Formula  Symmetry  Case  Method  Result
HfCu₂Si₂  I4/mmm, #139  -  r²SCAN  D(E) averaged from about 0.2 eV below to about 0.2 eV above E_F 0.217 states/eV per atom
Ti₂Rh  I4/mmm, #139  Ca_Rh center, on 1 of 9 sublattice sites  HSE06  energy of substitution 5.64 eV